Calculated properties

According to Boltzmann equation in PET-OMat, on a structure that the potential relaxed and DFT didn't, CaCeY2N4 in C2/m (temperature: 300) has a relative coherence contribution to the lattice thermal conductivity at room temperature (BTE, machine-learned potential) of 5.63 %, a relative contribution of four-phonon processes to the scattering of heat-carrying modes at room temperature, from the Boltzmann transport equation with a machine-learned potential of 5.1 %, a phonon mean free path at which the normalized cumulative κL reaches 0.5 (BTE with an MLFF, T = 300 K) of 33.2 nm, an a-axis lattice thermal conductivity at room temperature (BTE, machine-learned potential) of 6.40 W/(m K), a lattice thermal conductivity κb at room temperature from BTE calculations with an ML potential of 8.46 W/(m K) and a c-axis lattice thermal conductivity at room temperature from the Boltzmann transport equation with a machine-learned potential of 5.90 W/(m K).
According to Boltzmann equation in PET-OMat, on a structure that the potential relaxed and DFT didn't, MnAl2O4 in Fd-3m (temperature: 300) has a relative coherence contribution to the lattice thermal conductivity at room temperature (BTE, machine-learned potential) of 7.00 %, a relative contribution of four-phonon processes to the scattering of heat-carrying modes at room temperature, from the Boltzmann transport equation with a machine-learned potential of 3.0 %, a phonon mean free path at which the normalized cumulative κL reaches 0.5 (BTE with an MLFF, T = 300 K) of 34.2 nm, an a-axis lattice thermal conductivity at room temperature (BTE, machine-learned potential) of 13.08 W/(m K), a lattice thermal conductivity κb at room temperature from BTE calculations with an ML potential of 13.08 W/(m K) and a c-axis lattice thermal conductivity at room temperature from the Boltzmann transport equation with a machine-learned potential of 13.08 W/(m K).
According to Boltzmann equation in PET-MAD, on a structure that the potential relaxed and DFT didn't, K2LiAsO4 in Pbca (temperature: 300) has a relative coherence contribution to the lattice thermal conductivity at room temperature (BTE, machine-learned potential) of 61.00 %, a relative contribution of four-phonon processes to the scattering of heat-carrying modes at room temperature, from the Boltzmann transport equation with a machine-learned potential of 16.0 %, a phonon mean free path at which the normalized cumulative κL reaches 0.5 (BTE with an MLFF, T = 300 K) of 4.0 nm, an a-axis lattice thermal conductivity at room temperature (BTE, machine-learned potential) of 0.68 W/(m K), a lattice thermal conductivity κb at room temperature from BTE calculations with an ML potential of 0.69 W/(m K) and a c-axis lattice thermal conductivity at room temperature from the Boltzmann transport equation with a machine-learned potential of 0.65 W/(m K).
According to Boltzmann equation in PET-MAD, on a structure that the potential relaxed and DFT didn't, NaAl2GeAs in P3m1 (temperature: 300) has a relative coherence contribution to the lattice thermal conductivity at room temperature (BTE, machine-learned potential) of 1.61 %, a relative contribution of four-phonon processes to the scattering of heat-carrying modes at room temperature, from the Boltzmann transport equation with a machine-learned potential of 12.4 %, a phonon mean free path at which the normalized cumulative κL reaches 0.5 (BTE with an MLFF, T = 300 K) of 27.6 nm, an a-axis lattice thermal conductivity at room temperature (BTE, machine-learned potential) of 7.00 W/(m K), a lattice thermal conductivity κb at room temperature from BTE calculations with an ML potential of 7.00 W/(m K) and a c-axis lattice thermal conductivity at room temperature from the Boltzmann transport equation with a machine-learned potential of 1.67 W/(m K).
At the Boltzmann equation in PET-MAD, on a structure that the potential relaxed and DFT didn't level, InGaO3 in P63/mmc (temperature: 300, grain: 20) shows a relative coherence contribution to the lattice thermal conductivity at room temperature (BTE, machine-learned potential) of 1.33 %, a relative contribution of four-phonon processes to the scattering of heat-carrying modes at room temperature, from the Boltzmann transport equation with a machine-learned potential of 4.4 %, a phonon mean free path at which the normalized cumulative κL reaches 0.5 (BTE with an MLFF, T = 300 K) of 88.8 nm, an a-axis lattice thermal conductivity at room temperature (BTE, machine-learned potential) of 24.51 W/(m K), a lattice thermal conductivity κb at room temperature from BTE calculations with an ML potential of 24.51 W/(m K) and a c-axis lattice thermal conductivity at room temperature from the Boltzmann transport equation with a machine-learned potential of 18.48 W/(m K).
According to Boltzmann equation in PET-MAD, on a structure that the potential relaxed and DFT didn't, CuGaO2 in R-3m (temperature: 300) has a relative coherence contribution to the lattice thermal conductivity at room temperature (BTE, machine-learned potential) of 1.00 %, a relative contribution of four-phonon processes to the scattering of heat-carrying modes at room temperature, from the Boltzmann transport equation with a machine-learned potential of 16.0 %, a phonon mean free path at which the normalized cumulative κL reaches 0.5 (BTE with an MLFF, T = 300 K) of 64.1 nm, an a-axis lattice thermal conductivity at room temperature (BTE, machine-learned potential) of 17.11 W/(m K), a lattice thermal conductivity κb at room temperature from BTE calculations with an ML potential of 17.11 W/(m K) and a c-axis lattice thermal conductivity at room temperature from the Boltzmann transport equation with a machine-learned potential of 37.06 W/(m K).
At the Boltzmann equation in PET-MAD, on a structure that the potential relaxed and DFT didn't level, Cs4RbSiBiAs2 in P21/m (temperature: 300) shows a relative coherence contribution to the lattice thermal conductivity at room temperature (BTE, machine-learned potential) of 38.18 %, a relative contribution of four-phonon processes to the scattering of heat-carrying modes at room temperature, from the Boltzmann transport equation with a machine-learned potential of 22.0 %, a phonon mean free path at which the normalized cumulative κL reaches 0.5 (BTE with an MLFF, T = 300 K) of 3.6 nm, an a-axis lattice thermal conductivity at room temperature (BTE, machine-learned potential) of 0.20 W/(m K), a lattice thermal conductivity κb at room temperature from BTE calculations with an ML potential of 0.33 W/(m K) and a c-axis lattice thermal conductivity at room temperature from the Boltzmann transport equation with a machine-learned potential of 0.19 W/(m K).
According to Boltzmann equation in PET-MAD, on a structure that the potential relaxed and DFT didn't, CsCu3Hg2SnAs4Se12 in C2 (temperature: 300) has a relative coherence contribution to the lattice thermal conductivity at room temperature (BTE, machine-learned potential) of 21.00 %, a relative contribution of four-phonon processes to the scattering of heat-carrying modes at room temperature, from the Boltzmann transport equation with a machine-learned potential of 12.0 %, a phonon mean free path at which the normalized cumulative κL reaches 0.5 (BTE with an MLFF, T = 300 K) of 33.6 nm, an a-axis lattice thermal conductivity at room temperature (BTE, machine-learned potential) of 0.47 W/(m K), a lattice thermal conductivity κb at room temperature from BTE calculations with an ML potential of 0.53 W/(m K) and a c-axis lattice thermal conductivity at room temperature from the Boltzmann transport equation with a machine-learned potential of 0.51 W/(m K).
According to Boltzmann equation in PET-MAD, on a structure that the potential relaxed and DFT didn't, CaFe3NiSb12 in R-3 (temperature: 300) has a relative coherence contribution to the lattice thermal conductivity at room temperature (BTE, machine-learned potential) of 5.00 %, a relative contribution of four-phonon processes to the scattering of heat-carrying modes at room temperature, from the Boltzmann transport equation with a machine-learned potential of 8.0 %, a phonon mean free path at which the normalized cumulative κL reaches 0.5 (BTE with an MLFF, T = 300 K) of 60.2 nm, an a-axis lattice thermal conductivity at room temperature (BTE, machine-learned potential) of 3.87 W/(m K), a lattice thermal conductivity κb at room temperature from BTE calculations with an ML potential of 3.87 W/(m K) and a c-axis lattice thermal conductivity at room temperature from the Boltzmann transport equation with a machine-learned potential of 5.00 W/(m K).
At the Boltzmann equation in PET-MAD, on a structure that the potential relaxed and DFT didn't level, CsK2ScTe3 in C2/m (temperature: 300) shows a relative coherence contribution to the lattice thermal conductivity at room temperature (BTE, machine-learned potential) of 30.94 %, a relative contribution of four-phonon processes to the scattering of heat-carrying modes at room temperature, from the Boltzmann transport equation with a machine-learned potential of 29.7 %, a phonon mean free path at which the normalized cumulative κL reaches 0.5 (BTE with an MLFF, T = 300 K) of 4.9 nm, an a-axis lattice thermal conductivity at room temperature (BTE, machine-learned potential) of 0.37 W/(m K), a lattice thermal conductivity κb at room temperature from BTE calculations with an ML potential of 0.22 W/(m K) and a c-axis lattice thermal conductivity at room temperature from the Boltzmann transport equation with a machine-learned potential of 0.30 W/(m K).
According to Boltzmann equation in PET-MAD, on a structure that the potential relaxed and DFT didn't, MgTa2O4 in Pnnm (temperature: 300) has a relative coherence contribution to the lattice thermal conductivity at room temperature (BTE, machine-learned potential) of 0.39 %, a relative contribution of four-phonon processes to the scattering of heat-carrying modes at room temperature, from the Boltzmann transport equation with a machine-learned potential of 3.3 %, a phonon mean free path at which the normalized cumulative κL reaches 0.5 (BTE with an MLFF, T = 300 K) of 80.4 nm, an a-axis lattice thermal conductivity at room temperature (BTE, machine-learned potential) of 49.46 W/(m K), a lattice thermal conductivity κb at room temperature from BTE calculations with an ML potential of 10.77 W/(m K) and a c-axis lattice thermal conductivity at room temperature from the Boltzmann transport equation with a machine-learned potential of 56.06 W/(m K).
At the Boltzmann equation in PET-MAD, on a structure that the potential relaxed and DFT didn't level, CuRhO2 in R-3m (temperature: 300) shows a relative coherence contribution to the lattice thermal conductivity at room temperature (BTE, machine-learned potential) of 0.23 %, a relative contribution of four-phonon processes to the scattering of heat-carrying modes at room temperature, from the Boltzmann transport equation with a machine-learned potential of 24.2 %, a phonon mean free path at which the normalized cumulative κL reaches 0.5 (BTE with an MLFF, T = 300 K) of 57.2 nm, an a-axis lattice thermal conductivity at room temperature (BTE, machine-learned potential) of 49.86 W/(m K), a lattice thermal conductivity κb at room temperature from BTE calculations with an ML potential of 49.86 W/(m K) and a c-axis lattice thermal conductivity at room temperature from the Boltzmann transport equation with a machine-learned potential of 48.93 W/(m K).
At the Boltzmann equation in PET-MAD, on a structure that the potential relaxed and DFT didn't level, Be3PdTe2Se2 in P42/mmc (temperature: 300) shows a relative coherence contribution to the lattice thermal conductivity at room temperature (BTE, machine-learned potential) of 0.93 %, a relative contribution of four-phonon processes to the scattering of heat-carrying modes at room temperature, from the Boltzmann transport equation with a machine-learned potential of 7.6 %, a phonon mean free path at which the normalized cumulative κL reaches 0.5 (BTE with an MLFF, T = 300 K) of 50.6 nm, an a-axis lattice thermal conductivity at room temperature (BTE, machine-learned potential) of 19.04 W/(m K), a lattice thermal conductivity κb at room temperature from BTE calculations with an ML potential of 19.04 W/(m K) and a c-axis lattice thermal conductivity at room temperature from the Boltzmann transport equation with a machine-learned potential of 5.08 W/(m K).
According to Boltzmann equation in PET-MAD, on a structure that the potential relaxed and DFT didn't, CsKGa2O4 in Pbca (temperature: 300) has a relative coherence contribution to the lattice thermal conductivity at room temperature (BTE, machine-learned potential) of 53.24 %, a relative contribution of four-phonon processes to the scattering of heat-carrying modes at room temperature, from the Boltzmann transport equation with a machine-learned potential of 15.3 %, a phonon mean free path at which the normalized cumulative κL reaches 0.5 (BTE with an MLFF, T = 300 K) of 6.3 nm, an a-axis lattice thermal conductivity at room temperature (BTE, machine-learned potential) of 1.04 W/(m K), a lattice thermal conductivity κb at room temperature from BTE calculations with an ML potential of 0.99 W/(m K) and a c-axis lattice thermal conductivity at room temperature from the Boltzmann transport equation with a machine-learned potential of 1.27 W/(m K).
According to Boltzmann equation in PET-MAD, on a structure that the potential relaxed and DFT didn't, Bi2Si2O7 in P21/c (temperature: 300) has a relative coherence contribution to the lattice thermal conductivity at room temperature (BTE, machine-learned potential) of 54.25 %, a relative contribution of four-phonon processes to the scattering of heat-carrying modes at room temperature, from the Boltzmann transport equation with a machine-learned potential of 14.1 %, a phonon mean free path at which the normalized cumulative κL reaches 0.5 (BTE with an MLFF, T = 300 K) of 1.6 nm, an a-axis lattice thermal conductivity at room temperature (BTE, machine-learned potential) of 0.86 W/(m K), a lattice thermal conductivity κb at room temperature from BTE calculations with an ML potential of 0.87 W/(m K) and a c-axis lattice thermal conductivity at room temperature from the Boltzmann transport equation with a machine-learned potential of 0.94 W/(m K).
At the Boltzmann equation in PET-MAD, on a structure that the potential relaxed and DFT didn't level, Cs2TlCuGeTe4 in P212121 (temperature: 300) shows a relative coherence contribution to the lattice thermal conductivity at room temperature (BTE, machine-learned potential) of 52.82 %, a relative contribution of four-phonon processes to the scattering of heat-carrying modes at room temperature, from the Boltzmann transport equation with a machine-learned potential of 12.1 %, a phonon mean free path at which the normalized cumulative κL reaches 0.5 (BTE with an MLFF, T = 300 K) of 8.4 nm, an a-axis lattice thermal conductivity at room temperature (BTE, machine-learned potential) of 0.17 W/(m K), a lattice thermal conductivity κb at room temperature from BTE calculations with an ML potential of 0.23 W/(m K) and a c-axis lattice thermal conductivity at room temperature from the Boltzmann transport equation with a machine-learned potential of 0.19 W/(m K).
According to Boltzmann equation in PET-MAD, on a structure that the potential relaxed and DFT didn't, BiCuTeSe in Pnma (temperature: 300) has a relative coherence contribution to the lattice thermal conductivity at room temperature (BTE, machine-learned potential) of 5.40 %, a relative contribution of four-phonon processes to the scattering of heat-carrying modes at room temperature, from the Boltzmann transport equation with a machine-learned potential of 12.3 %, a phonon mean free path at which the normalized cumulative κL reaches 0.5 (BTE with an MLFF, T = 300 K) of 44.2 nm, an a-axis lattice thermal conductivity at room temperature (BTE, machine-learned potential) of 1.48 W/(m K), a lattice thermal conductivity κb at room temperature from BTE calculations with an ML potential of 1.96 W/(m K) and a c-axis lattice thermal conductivity at room temperature from the Boltzmann transport equation with a machine-learned potential of 0.80 W/(m K).
At the Boltzmann equation in PET-OMat, on a structure that the potential relaxed and DFT didn't level, HgNiO2 in R-3m (temperature: 300) shows a relative coherence contribution to the lattice thermal conductivity at room temperature (BTE, machine-learned potential) of 0.65 %, a relative contribution of four-phonon processes to the scattering of heat-carrying modes at room temperature, from the Boltzmann transport equation with a machine-learned potential of 7.4 %, a phonon mean free path at which the normalized cumulative κL reaches 0.5 (BTE with an MLFF, T = 300 K) of 69.1 nm, an a-axis lattice thermal conductivity at room temperature (BTE, machine-learned potential) of 14.03 W/(m K), a lattice thermal conductivity κb at room temperature from BTE calculations with an ML potential of 14.03 W/(m K) and a c-axis lattice thermal conductivity at room temperature from the Boltzmann transport equation with a machine-learned potential of 28.51 W/(m K).
According to Boltzmann equation in PET-MAD, on a structure that the potential relaxed and DFT didn't, Al2O3 in R-3c (temperature: 300, grain: 20) has a relative coherence contribution to the lattice thermal conductivity at room temperature (BTE, machine-learned potential) of 2.00 %, a relative contribution of four-phonon processes to the scattering of heat-carrying modes at room temperature, from the Boltzmann transport equation with a machine-learned potential of 4.0 %, a phonon mean free path at which the normalized cumulative κL reaches 0.5 (BTE with an MLFF, T = 300 K) of 39.0 nm, an a-axis lattice thermal conductivity at room temperature (BTE, machine-learned potential) of 29.94 W/(m K), a lattice thermal conductivity κb at room temperature from BTE calculations with an ML potential of 29.94 W/(m K) and a c-axis lattice thermal conductivity at room temperature from the Boltzmann transport equation with a machine-learned potential of 33.78 W/(m K). When it is measured, the thermal conductivity is 0.3 W/(cm K) (corundum, in the basal plane, 298 K) and the thermal conductivity is 0.4 W/(cm K) (sapphire, single crystal, along c, 300 K).
At the Boltzmann equation in PET-MAD, on a structure that the potential relaxed and DFT didn't level, sphalerite (ZnS) (temperature: 300) shows a relative coherence contribution to the lattice thermal conductivity at room temperature (BTE, machine-learned potential) of 1.19 %, a relative contribution of four-phonon processes to the scattering of heat-carrying modes at room temperature, from the Boltzmann transport equation with a machine-learned potential of 22.7 %, a phonon mean free path at which the normalized cumulative κL reaches 0.5 (BTE with an MLFF, T = 300 K) of 426.2 nm, an a-axis lattice thermal conductivity at room temperature (BTE, machine-learned potential) of 44.71 W/(m K), a lattice thermal conductivity κb at room temperature from BTE calculations with an ML potential of 44.71 W/(m K) and a c-axis lattice thermal conductivity at room temperature from the Boltzmann transport equation with a machine-learned potential of 44.71 W/(m K). As measured, ZnS (F-43m) has a thermal conductivity of 27 W/(m K) (m-ZnS grade) and a thermal conductivity of 27 W/(m K) (cubic, single crystal, undoped).
At the Boltzmann equation in PET-MAD, on a structure that the potential relaxed and DFT didn't level, NaNbO2 in P63/mmc (temperature: 300) shows a relative coherence contribution to the lattice thermal conductivity at room temperature (BTE, machine-learned potential) of 0.64 %, a relative contribution of four-phonon processes to the scattering of heat-carrying modes at room temperature, from the Boltzmann transport equation with a machine-learned potential of 8.6 %, a phonon mean free path at which the normalized cumulative κL reaches 0.5 (BTE with an MLFF, T = 300 K) of 42.3 nm, an a-axis lattice thermal conductivity at room temperature (BTE, machine-learned potential) of 38.04 W/(m K), a lattice thermal conductivity κb at room temperature from BTE calculations with an ML potential of 38.04 W/(m K) and a c-axis lattice thermal conductivity at room temperature from the Boltzmann transport equation with a machine-learned potential of 7.71 W/(m K).
According to Boltzmann equation in PET-MAD, on a structure that the potential relaxed and DFT didn't, BaSiO3 in C2/c (temperature: 300) has a relative coherence contribution to the lattice thermal conductivity at room temperature (BTE, machine-learned potential) of 8.06 %, a relative contribution of four-phonon processes to the scattering of heat-carrying modes at room temperature, from the Boltzmann transport equation with a machine-learned potential of 5.2 %, a phonon mean free path at which the normalized cumulative κL reaches 0.5 (BTE with an MLFF, T = 300 K) of 33.1 nm, an a-axis lattice thermal conductivity at room temperature (BTE, machine-learned potential) of 2.24 W/(m K), a lattice thermal conductivity κb at room temperature from BTE calculations with an ML potential of 2.19 W/(m K) and a c-axis lattice thermal conductivity at room temperature from the Boltzmann transport equation with a machine-learned potential of 2.91 W/(m K).
According to Boltzmann equation in PET-OMat, on a structure that the potential relaxed and DFT didn't, HoTaO3 in Ima2 (temperature: 300) has a relative coherence contribution to the lattice thermal conductivity at room temperature (BTE, machine-learned potential) of 2.11 %, a relative contribution of four-phonon processes to the scattering of heat-carrying modes at room temperature, from the Boltzmann transport equation with a machine-learned potential of 4.5 %, a phonon mean free path at which the normalized cumulative κL reaches 0.5 (BTE with an MLFF, T = 300 K) of 39.4 nm, an a-axis lattice thermal conductivity at room temperature (BTE, machine-learned potential) of 23.28 W/(m K), a lattice thermal conductivity κb at room temperature from BTE calculations with an ML potential of 5.27 W/(m K) and a c-axis lattice thermal conductivity at room temperature from the Boltzmann transport equation with a machine-learned potential of 19.80 W/(m K).